YInCl2 (R3m), 2D form, 1 layer by PBE+D3(BJ) (remark: doubtful) => work function φ 4.60 eV